When the reaction CH2CHCCH2O* → CHCHCCH2O* + H* on Ru(10-11) is calculated with optB88-vdW//rev-vdW-DF2 (remark: the same calculation in rev-vdW-DF2 missed its lab check), the activation barrier from the adsorbed reactant is 0.31 eV.